Q: What does HSE06 give for amorphous InGaZnO4 (quenching rate = 3 K/ps) with one O atom replaced by F (original local environment of the O site: 1 Zn at 1.96 Å, 1 Ga at 2.02 Å, 2 In at 2.19 and 2.26 Å) (remark: a learned potential made the glass; not checked against measurements; one site in one model)?
A: The ΔE_rxn of O vacancy filling (½F2 reference, charge 0 → +1, EF = EC, negative when favored) is -4.75 eV and the ΔE_rxn of O vacancy filling (½F2 reference, charge +2 → +1, EF = EC, negative when favored) is -4.12 eV.